Simulation summary

Calculations on a surface O atom (bonded to 2 Si, and to Al of the adsorbate; 0.2 Å above the adsorbate-free surface's top heavy atom) beside intact adsorbed AlCl3 on bare α-quartz SiO2(0001), closed by siloxane bridges (coverage 0.70 per nm²) with PBEsol ΔSCF on r2SCAN+rVV10 geometries (remark: its lab check passed, but had no case like this) yield a BE(O 1s) relative to E_vac of the surface prior to adsorption (single-line experimental calibration) of 539.46 eV and a ΔBE(O 1s) vs. the substrate peak of 1.18 eV. Calculations on a surface O atom (bonded to 2 Hf, and to Hf of the adsorbate; 0.8 Å below the adsorbate-free surface's top heavy atom; one of 2 alike) beside the adsorbed product of the step O-HfCl3* + H2O → O-HfCl2(OH)* + HCl (earlier: HfCl4 binds at O-H and loses Cl as HCl) on hydroxylated m-HfO₂(001) at a bridging OH coverage of 7.6 nm⁻² (surface concentration Γ = 0.95 nm⁻²) with HSE06 ΔSCF on r2SCAN+rVV10 geometries (remark: its lab check passed, but had no case like this; the product may have lower forms) yield a BE(O 1s) relative to E_vac of the surface prior to adsorption (single-line experimental calibration) of 535.12 eV and a ΔBE(O 1s) vs. the substrate peak of -0.19 eV.